Calculated properties

crystal & space group & method & volume per atom [Å³ per atom] \\
\hline
trigonal ordered Si0.5Ge0.5 & #156 & HSE06 hybrid DFT & 21.4 \\